Simulation summary

gas-phase reaction SnMe3(CH2tBu) → SnMe3 + CH2tBu by PBE0-D3(BJ) -> Sn-C distance to the leaving ligand in the reactant 2.166 Å, total Wiberg-Mayer bond order to the leaving ligand 0.86, relaxed force constant of the bond that breaks 198 N/m, Bader charge on the leaving ligand in the reactant -0.38 e, electronic dissociation energy to unrelaxed fragments 318 kJ/mol
the gas-phase reaction SnMe3(iPr) → SnMe3 + iPr by PBE0-D3(BJ) -> Sn-C distance to the leaving ligand in the reactant 2.170 Å, total Wiberg-Mayer bond order to the leaving ligand 0.83, relaxed force constant of the bond that breaks 197 N/m, Bader charge on the leaving ligand in the reactant -0.38 e, electronic dissociation energy to unrelaxed fragments 293 kJ/mol